Relaxed structures from a DFT study of Os on Ti's site at the top of the slip by 1/3[-12-10] on (10-10) in Ti (P63/mmc)

They can include metastable forms and reference structures, such as a clean host or a free molecule. Learned potentials proposed many of the starting structures, and made any amorphous part.

A guest at one site (OsTi143, net moment 0.1 μB), relaxed in r2SCAN with the slip held:
144
Lattice="5.8718 -9.2776 0 5.8718 9.2776 0 0.4404 0 23.0666" pbc="T T T"
Ti 5.851 -5.799 0.808
Ti 5.881 -1.186 0.756
Ti 8.799 -1.187 0.756
Ti 2.927 -1.133 0.756
Ti 2.955 3.479 0.806
Ti 5.874 3.479 0.752
Ti 8.807 3.479 0.753
Ti 5.881 8.145 0.756
Ti 4.387 -3.47 1.62
Ti 7.34 -3.506 1.609
Ti 1.468 1.187 1.609
Ti 4.421 1.151 1.619
Ti 7.34 1.156 1.632
Ti 10.259 1.151 1.62
Ti 4.421 5.807 1.619
Ti 7.34 5.802 1.632
Ti 4.381 -5.799 3.308
Ti 7.34 -5.799 3.314
Ti 4.404 -1.16 3.308
Ti 7.34 -1.173 3.292
Ti 10.276 -1.16 3.308
Ti 1.468 -1.147 3.292
Ti 4.427 3.479 3.307
Ti 7.339 3.479 3.312
Ti 5.87 -8.112 4.18
Ti 2.931 -3.473 4.198
Ti 5.87 -3.485 4.18
Ti 8.809 -3.485 4.179
Ti 2.938 1.166 4.179
Ti 5.876 1.153 4.199
Ti 8.803 1.153 4.198
Ti 5.876 5.806 4.199
Ti 5.866 -5.799 5.839
Ti 2.933 -1.154 5.83
Ti 5.876 -1.166 5.832
Ti 8.805 -1.165 5.83
Ti 2.941 3.479 5.837
Ti 5.873 3.479 5.838
Ti 8.805 3.479 5.839
Ti 5.876 8.124 5.832
Ti 4.402 -3.477 6.763
Ti 7.342 -3.485 6.764
Ti 1.47 1.165 6.764
Ti 4.404 1.156 6.764
Ti 7.34 1.157 6.774
Ti 10.274 1.157 6.763
Ti 4.404 5.802 6.764
Ti 7.34 5.801 6.774
Ti 4.4 -5.799 8.338
Ti 7.341 -5.799 8.348
Ti 1.471 -1.153 8.34
Ti 4.404 -1.16 8.336
Ti 7.342 -1.166 8.34
Ti 10.276 -1.159 8.336
Ti 4.404 3.479 8.332
Ti 7.337 3.479 8.346
Ti 5.869 -8.116 9.381
Ti 2.936 -3.477 9.387
Ti 5.869 -3.481 9.381
Ti 8.812 -3.481 9.396
Ti 2.94 1.162 9.396
Ti 5.871 1.157 9.38
Ti 8.808 1.158 9.387
Ti 5.871 5.801 9.38
Ti 4.846 -5.799 11.01
Ti 7.786 -5.799 11.027
Ti 1.908 -1.159 11.015
Ti 4.842 -1.161 11.007
Ti 7.78 -1.16 11.015
Ti 10.713 -1.159 11.007
Ti 4.839 3.479 11.002
Ti 7.783 3.479 11.022
Ti 6.313 -8.114 12.058
Ti 3.379 -3.479 12.055
Ti 6.313 -3.483 12.058
Ti 9.25 -3.482 12.069
Ti 3.378 1.163 12.069
Ti 6.307 1.16 12.051
Ti 9.251 1.159 12.055
Ti 6.307 5.798 12.051
Ti 6.311 -5.799 13.646
Ti 3.375 -1.162 13.63
Ti 6.313 -1.159 13.627
Ti 9.247 -1.158 13.63
Ti 3.379 3.479 13.648
Ti 6.303 3.479 13.63
Ti 9.256 3.479 13.632
Ti 6.313 8.117 13.627
Ti 7.78 1.16 14.547
Ti 7.78 5.799 14.547
Ti 4.852 -3.476 14.564
Ti 7.78 -3.496 14.569
Ti 1.908 1.177 14.569
Ti 4.837 1.157 14.566
Ti 10.723 1.157 14.564
Ti 4.837 5.802 14.566
Ti 4.835 -5.799 16.214
Ti 4.845 -1.16 16.218
Ti 7.779 -1.186 16.18
Ti 10.716 -1.159 16.218
Ti 1.908 -1.133 16.18
Ti 4.854 3.479 16.216
Ti 7.78 3.479 16.197
Ti 7.78 -5.799 16.252
Ti 6.31 -8.081 17.112
Ti 3.359 -3.462 17.062
Ti 6.31 -3.516 17.112
Ti 9.25 -3.515 17.112
Ti 6.329 1.143 17.063
Ti 9.231 1.143 17.062
Ti 3.379 1.196 17.112
Ti 6.329 5.815 17.063
Ti 6.337 -1.177 18.749
Ti 9.223 -1.177 18.749
Ti 3.351 -1.142 18.749
Ti 6.29 3.479 18.726
Ti 9.27 3.479 18.724
Ti 6.337 8.135 18.749
Ti 6.323 -5.799 18.927
Ti 3.366 3.479 18.929
Ti 4.799 -3.444 19.592
Ti 4.89 1.125 19.593
Ti 10.67 1.125 19.592
Ti 7.781 1.175 19.607
Ti 4.89 5.833 19.593
Ti 7.781 5.783 19.607
Ti 7.779 -3.499 19.665
Ti 1.907 1.179 19.665
Ti 4.792 -5.799 21.258
Ti 4.844 -1.161 21.315
Ti 7.78 -1.197 21.272
Ti 10.716 -1.159 21.315
Ti 1.909 -1.122 21.272
Ti 4.897 3.479 21.258
Ti 7.781 3.479 21.302
Os 7.778 -5.799 21.783
Ti 6.325 -8.062 22.085
Ti 6.325 -3.535 22.085
Ti 9.236 -3.534 22.083
Ti 3.364 1.215 22.083
Ti 3.37 -3.465 22.159
Ti 6.318 1.145 22.158
Ti 9.242 1.145 22.159
Ti 6.318 5.814 22.158
